DFT results

## Ga6TeSe2S3 [No. 156], Hg-on-Ga substitution (site 3 of 6), 1/18 substitution
HSE06+D3(BJ) results
remark: doubtful: it includes the strain energy of another functional's geometry
ΔE_sub: 1.5 eV

## palladium platinum telluride Pd8PtTe6 [No. 8], two dopants in close proximity
DFT-r2SCAN results
minimum Pt–Pt separation: 2.844 Å

## titanium manganese ruthenium silicide TiMnRuSi [No. 216]
r²SCAN+rVV10 results
DOS within ~0.4 eV of E_F: 0.646 states/eV per atom
spin polarisation in the vicinity of the Fermi level: -91.57 %
largest local magnetic moment (spin contribution): 1.238 μ_B

## (100) KPbF2Br surface [No. 63], 5.9 Å thick layer
DFT-PBEsol results
IP: 6.4 eV

## (101) AgBiOSe surface [No. 129], 3.7 Å thick layer
DFT-HSE06 results
calculated smallest direct gap: 1.760 eV

## intermetallic IrCo6Ni5 [No. 65]
DFT-r2SCAN results
a: 3.558 Å
lattice parameter b: 10.31 Å
cell parameter along the c axis: 7.229 Å

## BaAu2GeTe4 [I222], (010) surface, 4.0 Å film
DFT-HSE06 results
surface energy γ: 0.1 J/m²

## intermetallic YNi2Cu4, (101) slab, around 8 Å in thickness, indices relative to the ordered structure's axes, outermost Cu exchanged for Au
DFT-PBEsol results
calculated electronic band gap: 0.0 eV

## intermetallic Zr2Pt2GaAl [No. 187], Hg-on-Ga substitution, 1/6 substitution
DFT-r2SCAN results
remark: doubtful
ΔE_sub: 1.2 eV

## manganese aluminum boride MAB phase, Ga-on-B substitution, 1/10 substitution
DFT-PBEsol results
DOS within ~0.4 eV of E_F: 0.628 states/eV per atom
spin polarisation in the vicinity of the Fermi level: 2.56 %
total spin moment per cell: 0.557 μ_B
largest local magnetic moment (spin contribution): 0.372 μ_B

## (010) intermetallic FeCoPt2 surface [No. 8], 5.4 Å thick layer
DFT-r2SCAN results
WF: 4.7 eV

## GeSi9C2 [No. 25]
DFT-r2SCAN results
a: 3.602 Å
lattice parameter b: 3.603 Å
cell parameter along the c axis: 15.30 Å

## potassium strontium ruthenium oxide KSr2RuO5 [No. 71]
HISS results
remark: not the ground state
calculated electronic band gap: 2.8 eV

## SiGeC4N8 [P-43m]
evGW@r²SCAN results
remark: doubtful: the step to a band edge, which was taken from another method's bands, may not hold here
calculated electronic band gap: 7.4 eV

## (001) intermetallic HfTa5W6 surface [No. 71], 13.7 Å thick layer
DFT-HSE06 results
remark: doubtful: it includes the strain energy of another functional's geometry
surface energy γ: 3.2 J/m²

## intermetallic Mg14NiSn [No. 38], neutral Sn self-interstitial, supercell size: 32 atoms
DFT-r2SCAN results
DOS within ~0.4 eV of E_F: 0.378 states/eV per atom